DFT results

1. AgBi3S6 (P-1), -0.8% uniaxial strain along [010]: MN12-SX calculated band gap 0.00 eV
2. TiRuNiAl intermetallic (F-43m), on the lattice of HfRuNiAl: PBEsol net magnetic moment μ 0.00 μB/atom